DFT results

compound	symmetry	theory	unscreened plasma frequency [eV]	rms electron group velocity at EF [×10⁵ m/s]	product of electrical resistivity ρ and carrier mean free path λ [×10⁻¹⁶ Ω m²]	minimum plasma frequency [eV]	maximum Drude plasma frequency [eV]	best-axis ρλ [×10⁻¹⁶ Ω m²]
KBa₂Bi₂O₇	I4mm	r2SCAN meta-GGA	2.58	6.17	58.3	0.24	3.15	39.4
SrMgNi8Sn4	I422	r2SCAN meta-GGA	3.15	3.38	18.2	2.80	3.75	13.1